Compound	Case	Theory	Result
initially bare W(110), then modified (added H: 3.5 per nm²)	recoil ejection of H from the surface, kick along the outward normal to the H atom, which has 3 H-W bonds to the surface and is outermost, 0.85 nm² cell at 0 K, one trajectory after a recoil of 3.352 eV	r2SCAN molecular dynamics	normal kinetic energy of the H atom at 2.18 fs 2.81 eV; normal kinetic energy of the H atom at 4.72 fs 1.76 eV; normal kinetic energy of the H atom at 8.14 fs 0.78 eV; normal kinetic energy of the H atom at 12.28 fs 0.39 eV; normal kinetic energy of the H atom at 20.51 fs 0.17 eV
β-Si3N4(0001) with 6.0 F and 6.0 NH per nm²	recoil ejection of H from the surface, kick along the outward normal to the H atom, which has 1 H-N bond to the surface and lies 0.45 Å below the highest atom, 1.50 nm² cell at 0 K, one trajectory after a recoil of 5.455 eV	r2SCAN molecular dynamics	normal kinetic energy of the H atom at 1.8 fs 3.29 eV; normal kinetic energy of the H atom at 4.46 fs 1.01 eV; normal kinetic energy of the H atom at 10.15 fs 0.26 eV; normal kinetic energy of the H atom at 16.85 fs 0.22 eV; normal kinetic energy of the H atom at 24.91 fs 0.22 eV; normal kinetic energy of the H atom at 33.11 fs 0.22 eV
rearranged form of α-cristobalite SiO2(101) with NH2	recoil ejection of H from the surface, kick along the outward normal to the H atom, which has 1 H-N bond to the surface and is outermost, 1.63 nm² cell at 0 K, one trajectory after a recoil of 5.469 eV	r2SCAN molecular dynamics	normal kinetic energy of the H atom at 1.81 fs 3.20 eV; normal kinetic energy of the H atom at 4.56 fs 0.92 eV; normal kinetic energy of the H atom at 10.46 fs 0.27 eV; normal kinetic energy of the H atom at 17.38 fs 0.20 eV; normal kinetic energy of the H atom at 26.19 fs 0.18 eV
silicon (100) (clean p(2×2) asymmetric-dimer starting surface, HF uptake 1.7 nm⁻²)	recoil ejection of H from the surface, single trajectory, H bonded to 1 surface Si atom and 0.07 Å lower than the highest atom, given 3.681 eV of kinetic energy along the outward normal, 1.18 nm² supercell, T = 0 K	r2SCAN molecular dynamics	normal kinetic energy of the H atom at 2.14 fs 2.57 eV; normal kinetic energy of the H atom at 4.97 fs 1.15 eV; normal kinetic energy of the H atom at 9.24 fs 0.50 eV; normal kinetic energy of the H atom at 15.36 fs 0.24 eV